1. am-InGaZnO$_{4}$, O atom (bonded to 2 In and 2 Ga; to 2 In and 1 Ga without the defect; 3.98 Å from the defect) at interstitial H (charge -1; as a hydroxyl; nearest metals Ga at 2.4 Å, Zn at 2.6 Å, In at 2.8 Å, Ga at 3.1 Å and Zn at 3.3 Å): r²SCAN (remark: such values missed their lab check; a learned potential made the glass; metals trap two of the electrons, and in HSE06 such forms are almost never as stable as charge +1; includes a lasting rearrangement of the glass) oxygen-17 quadrupolar coupling C_Q 3.10 MHz, asymmetry parameter of the nuclear quadrupole interaction 0.28